DFT (PBEsol) run on Co5Ni in P-62m, #189, neutral vacant Ni site (Va_Ni), Ni-rich environment, 36 atoms per supercell finished: formation energy = 2.1 eV
r2SCAN meta-GGA run on La2BiTe in R-3m, #166, Se-on-Te substitution (Se_Te), 1 of 7 replaced finished: substitution energy = -0.6 eV
r2SCAN+rVV10 run on Sr4PbSe5 in I4/m, #87 finished: electron effective mass = 0.26 m_e
r2SCAN meta-GGA run on HfNi2Ru4Zn in Amm2 finished: density = 11.63 g/cm³, mean distance to the nearest neighbour = 2.563 Å, lattice constant a = 4.302 Å, lattice constant b = 5.453 Å, lattice constant c = 9.317 Å, mean distance from Ni to its 12 nearest neighbours = 2.682 Å
PET-OMat-S (machine-learned potential) run on Nb8TaAl3Mo4 in Pm-3m finished: bulk modulus = 173 GPa
HISS run on Ir2CuO6 in P4_2/mnm, #136, (100) facet, film thickness 6.7 Å finished: density of states within about 0.2 eV of the Fermi level = 0.102 states/eV per atom
HSEsol run on Y2PTe in R3m, Zr substituting for Y (3-fold site), 1 in 14 finished: density of states within about 0.4 eV of the Fermi level = 0.348 states/eV per atom
PBEsol+D3(BJ) run on Bi3Se4 in R-3m, #166, S-on-Se substitution (S_Se) (6-fold site), 1 of 16 replaced finished: density of states within about 0.4 eV of the Fermi level = 0.357 states/eV per atom